compound  symmetry  case  theory  remark  result
pristine RuAl (110) facet  -  surface Ru atom (bonded to 6 Al and 4 Ru, and to N of the adsorbate; 0.2 Å above the adsorbate-free surface's top heavy atom) beside reacted SiH(NMe2)3 (split into C6H18N3Si (on Ru) and H (on Ru)), adsorbed at an areal density of 1.00/nm²  r²SCAN on r²SCAN+rVV10 geometries  other products may be lower  atoms-in-molecules (AIM) charge on Ru in the ground state -1.44 e; Bader charge on core-ionised Ru, counting the hole's positive charge -1.31 e
HfZrO4  Pc  W on Hf's site, net spin 1 μB at charge -3 and 0 μB at charge -4  HSE06 hybrid DFT  the host also self-traps holes; such values missed their lab check  photoluminescence linewidth at 0 K for recombination of a valence-band hole with the defect in charge state -4 0.41 eV
cubic aluminium nitride  F-43m  interstitial H atom at an intrinsic stacking fault (ISF) on (111), q = +1  HSE06 on r²SCAN geometries  not checked against measurements  minimum segregation energy over sites in the planar fault, for the side of the polar fault on which the defect has the lower energy, negative if bound to the fault 0.186 eV; minimum segregation energy over sites near the planar fault, for the side of the polar fault on which the defect has the lower energy, negative if bound to the fault 0.000 eV
unsupported ultrathin film of alpha-phase Al2O3 (corundum, R-3c) consisting of 10 cation layers parallel to (01-12)  -  pristine surface, indexed using lattice parameters 4.8, 4.8 and 13.0 Å  r²SCAN+rVV10  not checked against measurements  specific surface energy (mean of both faces) 2.19 J/m2; energy relative to the bulk α (corundum, R-3c) phase 332.0 meV per cation; absolute electrostatic potential energy difference between the vacuum regions on either side of the slab 0.00 eV
the gas-phase reaction SiCl3(CH2CH2CH3) + cyclo[NHSiH2NHSiH2] → SiCl2(CH2CH2CH3)(cyclo[NSiH2NHSiH2]) + HCl  -  second reactant: a molecular model of a silazane ring of two Si; surface modeled: silicon nitride  ωB97M-V//ωB97X-D3(BJ)  -  Eckart tunnelling correction κ for the highest-energy TS at 100 °C 1; Eckart tunnelling correction κ for the highest-energy TS at 200 °C 1; Eckart tunnelling correction κ for the highest-energy TS at 300 °C 1; Eckart tunnelling correction κ for the highest-energy TS at 400 °C 1
dissociative electron ionisation of isolated Sn(NH2)2 (products: Sn(NH2), NH2⁺, 2 e⁻)  -  -  CCSD(T)//ωB97X-D3(BJ)  not checked against measurements  thermochemical threshold Eth(0 K) 14.36 eV
As_Cu in the outermost atomic layer of Cu(110)  -  -  rev-vdW-DF2  -  As height above the topmost atoms of the clean surface 0.19 Å; distance of As from the ideal lattice position 0.19 Å; As–Cu NN distance 2.56 Å; Bader charge on As -0.27 e; maximum displacement of the host atoms 0.04 Å
clean CoSi2(111) with the surface stacking sequence Si/Co/Si  -  surface Co atom (bonded to 7 Si, and to Hf of the adsorbate; 0.6 Å below the adsorbate-free surface's top heavy atom; one of 3 alike) beside reacted HfCl4 (split into Cl3Hf (on Co and Si) and Cl (on Co and Si)), adsorbed at an areal density of 0.91/nm²  PBEsol ΔSCF on r²SCAN+rVV10 geometries  its lab check passed, but had no case like this; its calibration, in a metal, may not carry over; other products may be lower  Co 2p3/2 BE (vs. EF, one-point calibration to experiment) 778.48 eV
HfSi2  Cmcm  interstitial C  LAK + defect scattering theory  not checked against measurements  direction-averaged residual resistivity per atomic percent in the dilute limit 40.7 μΩ cm per at.%
HfCl4 on Co(0001)-(1×1)-H with H in fcc hollow sites  -  undissociated, 1.19 molecules/nm²  rev-vdW-DF2  not checked against measurements  adsorption energy (negative if bound) -0.41 eV
gaseous ClNO⁺  -  doublet, in loosely held pieces, cation of: nitrosyl chloride  ωB97X-D3(BJ)  -  internuclear separation R(N–O) 1.065 Å; internuclear separation R(N–Cl) 2.631 Å; Cl–N–O angle 114 degrees
180° domain wall on (010) in polar orthorhombic (Pca21) HfO2  -  Pbca-like wall (tetragonal pattern reversed, polar layers in register), +2% biaxial strain across the polar axis  r²SCAN+rVV10  -  mean Hf bond length in the bulk-like region of a domain 2.163 Å; Hf mean bond length (domain wall) 2.160 Å; Hf mean bond length (moving domain wall, transition state) 2.200 Å
the reaction AlH2(hfac)* → AlH2* + hfac* on Rh(111)  -  hfac: hexafluoroacetylacetonate  harmonic transition-state theory on rev-vdW-DF2  this method missed its lab check on barriers; only an estimate, as no saddle converged  log10 k_fwd (s⁻¹) at 200 °C 1.4; log10 k_fwd (s⁻¹) at 300 °C 3.4; log10 k_fwd (s⁻¹) at 400 °C 4.8; base-10 logarithm of the reactive sticking coefficient at 300 °C 0.0
α-quartz SiO2  P3221  Mg on Si's site next to Sn on Si's site, net spin 1 μB at charge -1 and 0 μB at charge -2, in a metastable form at charge -2  HISS  -  total mass-weighted distortion ΔQ (-1/-2) 9.38 amu^½ Å; peak atomic displacement for the -1/-2 charge-state pair 0.59 Å
amorphous Ga-Zn oxide (Ga:Zn = 1:2)  -  O atom (bonded to 1 Ga and 3 Zn; 3.55 Å from the defect) at interstitial H (charge +1; as a hydroxyl; nearest metals Ga at 2.4 Å, Zn at 2.5 Å, Zn at 2.6 Å, Ga at 2.8 Å and Zn at 3.1 Å)  r2SCAN meta-GGA  such values missed their lab check; a learned potential made the glass  ¹⁷O C_Q -2.60 MHz; asymmetry ηQ of the quadrupole coupling tensor 0.81
Cu2O(100) with bridging OH at an areal density of 5.6/nm², standing in for copper's native oxide  -  reaction BuSH → SBu* + H* (by S-H scission; BuSH = butanethiol), at a gas pressure of 10 Pa, in a 1.43 nm² simulation cell  transition-state theory on HSE06-D3(BJ)//r²SCAN+rVV10  r2SCAN+rVV10 missed its lab check on sticking probabilities; the product can fall back, so it assumes a further step that takes 1 s; with estimated vibrations  log10(r_net / s⁻¹) per site at 150 °C, competing reactions neglected 0.8; log10(r_net / s⁻¹) per site at 250 °C, competing reactions neglected 0.5; log10(r_net / s⁻¹) per site at 350 °C, competing reactions neglected 0.3; log10(r_net / s⁻¹) per site at 450 °C, competing reactions neglected -0.6
adsorbate-free Mo(110)  -  C atom (bonded to H, 2 C and Ru; one of 2 alike) of intact adsorbed RuCp2, adsorbed at an areal density of 0.89/nm²  RPBE ΔSCF on r²SCAN+rVV10 geometries  its lab check passed, but had no case like this; partly dissociated, with a bond stretched by over 18%  C 1s BE (vs. EF, one-point calibration to experiment) 284.18 eV
amorphous HfO2 film with TaN(001) top and bottom electrodes and 4.8 × 10¹⁴ cm⁻² of extra oxygen  -  Ta atom (bonded to 2 O at 2.01 to 2.05 Å and 5 N at 2.22 to 2.26 Å; in the electrode's outer plane) in a stack  LAK ΔSCF on r²SCAN geometries  atoms' shifts narrowly missed their lab check; one small model of the interface; the stack has a lower, rebuilt form  Ta 4f binding-energy shift from gaseous TaF5 (Fermi-level reference for the solid, vacuum-level reference for the gas) -10.48 eV; Ta 4f core-level shift (CLS) with respect to the mean line inside the electrode 1.30 eV
δ-ZnCl2(100)  -  reaction Zn* + 2 Cl* + HNMe2(g) → Zn vacancy + ZnCl(NMe2)(g) + HCl(g) at a top Zn atom (originally bonded to 4 Cl), 1.82 nm² cell  ωB97M-V//r²SCAN+rVV10  r2SCAN+rVV10 missed its lab check on which materials etch  ΔE_rxn per atom removed (overall reaction) 3.81 eV
sinoite (disilicon dinitride oxide)  -  N vacancy (V_N), charge +1, atom: Si with 1 O at 1.61 Å and 2 N at 1.71 to 1.72 Å, 1.7 Å from the defect  r²SCAN ΔSCF  such values missed their lab check; the frozen core may make Si's shifts 10 to 20% too large  ΔEB(Si 2p) relative to the perfect crystal 0.71 eV; initial-state Si 2p binding-energy shift with respect to the pristine crystal 1.33 eV; core-hole screening component of the silicon 2p XPS chemical shift vs. the defect-free crystal -0.62 eV
zinc blende GaN co-doped with 8.33% Mg and 8.33% Zr on the cation sites  -  cell and ions relaxed to zero stress, single Ga40Mg4Zr4N48 SQS cell  r²SCAN+rVV10  -  mean Bader charge on Ga atoms 1.64 e; mean Bader charge on Zr atoms 2.28 e; mean Bader charge on Mg atoms 1.69 e; mean Bader charge on N atoms -1.70 e
polar orthorhombic (Pca21) Hf0.5Zr0.5O2 with Ge on 6.25% of the cation sites  -  (111) layer under equibiaxial strain of -2%, one Hf15Zr15Ge2O64 special quasi-random cell, domain-wall-free switching through Pbcm with oxygen displaced across the cation layers  r2SCAN meta-GGA  not checked against measurements  ferroelectric switching barrier 149.9 meV per formula unit; ΔE between final and initial polarization states, E_final − E_initial, with dopants kept on their original sites -7.4 meV per formula unit; Ps = ΔP/2 along the c axis 76.9 μC cm⁻²
amorphous In-Ga oxide (In:Ga = 1:1)  -  Ga atom (bonded to 4 O; 3.91 Å from the defect) at an O vacancy holding two H (charge +2; as one H on metal and a hydroxyl; the missing O was bonded to 1 In and 2 Ga; nearest metals Ga at 1.8 Å, Ga at 1.9 Å, In at 2.4 Å, Ga at 3.4 Å and In at 3.8 Å)  LAK on r²SCAN geometries  such values missed their lab check; a learned potential made the glass  NQCC C_Q for Ga-71 24.9 MHz
low-density a-InGaZnO4 model with ρ = 4.75 g·cm⁻³  -  Ga atom (bonded to 4 O; 3.22 Å from the defect) at interstitial H (charge -1; as H on metal; nearest metals Ga at 1.6 Å, Zn at 2.1 Å, Ga at 3.2 Å, Zn at 3.4 Å and In at 3.7 Å)  HSE06 on r²SCAN geometries  such values missed their lab check; a learned potential made the glass; usually not the lowest form at this charge; the sign means little, as η is near 1  NQCC C_Q for Ga-71 15.2 MHz
gaseous CHF2OCH3⁺  -  doublet, cation of: difluoromethyl methyl ether  ωB97X-D3(BJ)  -  CH group Hirshfeld spin population 0.01; per-atom F Hirshfeld spin population 0.01
monoclinic gallia  -  O-site N (N_O), charge +2, spin 1/2, on the O site with 3 Ga at a mean 1.91 Å, about C1 symmetry, nucleus: N with 1 O at 1.35 Å and 2 Ga at 1.95 to 2.10 Å, part of the defect and with the most spin  HSE06 hybrid DFT  -  principal component of A(¹⁴N) with the smallest absolute value -1.54 MHz; nitrogen-14 hyperfine interaction tensor eigenvalue with the middle absolute value -4.10 MHz; largest-magnitude principal value of the ¹⁴N hyperfine tensor 106 MHz; core-polarization correction to the ¹⁴N Fermi-contact hyperfine coupling -36.3 MHz
Si(111) with one H bonded to every outermost Si atom  -  etch step (*Si)2SiF2 + HF(g) → (*Si)SiF3 + *SiH (HF breaking the Si-Si back bond; once the site has reacted with 1 HF), simulation cell with a 1.15 nm² cross-section parallel to the surface  HSE06-D3(BJ)//r²SCAN+rVV10  r2SCAN+rVV10 missed its lab check on barriers  Ea from the adsorbed state 1.41 eV; relative energy of the transition state, with the separated reactants as zero 1.17 eV; activation energy of the reverse reaction 2.19 eV
TiN(100) (clean surface)  -  bis(cyclopentadienyl)ruthenium adsorbed on a full inhibitor layer of aniline (bound by aniline → C6H6N* + ½ H2; 4.5 per nm²), less one molecule per cell,, cell footprint 1.78 nm²  transition-state theory on r²SCAN+rVV10  not checked against measurements; with estimated vibrations  Arrhenius activation energy for molecular desorption (250 °C) 1.24 eV; log10 of the attempt frequency for molecular desorption in s⁻¹ at 250 °C 16.3; log10 of the rate constant for non-dissociative desorption in s⁻¹ at 150 °C 1.5; log10 of the rate constant for non-dissociative desorption in s⁻¹ at 250 °C 4.3; log10 of the rate constant for non-dissociative desorption in s⁻¹ at 350 °C 6.2
the intermediate in the aqueous cleavage of the Si-Cl bond of SiCl3-Cl by F⁻  -  3 further explicit waters, etchant at 1 mol/L, associative path; at this point: adduct  ωB97M-V/SMD//B3LYP-D4  -  Si-Cl Wiberg bond order (bond to the leaving group) 0.80; intrinsic atomic orbital partial charge on the central silicon atom 1.29 e; charge of the departing Cl atom in the intrinsic atomic orbital basis -0.38 e; WBI of the newly formed Si–F bond 0.49
aqueous reaction Si(CH3)3(NHSi(OH)3) + H3PO4 → Si(CH3)3(NH2) + Si(OH)3(OP(O)(OH)2)  -  1 M in pure H2O, no dissociation, no explicit solvent waters  LC-ωPBE-D3(BJ)/SMD//B3LYP-D4  checked against only a few measurements  change in Gibbs energy on reaction at 25 °C -24.2 kJ/mol
chlorine on Ru sites in the RuAl(110) / Si-terminated 3C-SiC(111) coincidence interface  -  one impurity atom per 1.64 nm², near-coincidence match of 13:20 surface cells, in-plane rotation 16.1°, misfit accommodated by straining SiC 0.8% and -1.3%  r2SCAN meta-GGA  this method missed its lab check; an idealized interface, with no sites tried inside the SiC; the host has moments that may be an artifact; includes a transfer of charge that parted faces wouldn't have  Rice-Wang strengthening energy per solute atom (positive = strengthening, negative = embrittling), solute remaining on the SiC surface -3.56 eV; change in interfacial work of separation ΔW_sep per area, solute on the SiC side after fracture -0.35 J/m2
a-InGaZnO (In:Ga:Zn = 10:1:1)  -  In atom (bonded to 6 O; 2.56 Å from the defect) at interstitial H (charge -1; as a hydroxyl; nearest metals In at 2.6 Å, Zn at 2.6 Å, In at 2.7 Å, In at 2.8 Å and Zn at 2.9 Å)  r2SCAN meta-GGA  not checked against measurements; a learned potential made the glass; it may ionize in a larger cell; metals trap two of the electrons, and in HSE06 such forms are almost never as stable as charge +1; without the cell's charged background, about 0.2 eV higher per unit of positive charge; with the core hole its sign may differ  In 1s BE shift (initial state only) vs. mean In BE of the defect-free film -0.11 eV; initial-state In 1s core-level shift (CLS) from the same atom's binding energy in the pristine structure -0.08 eV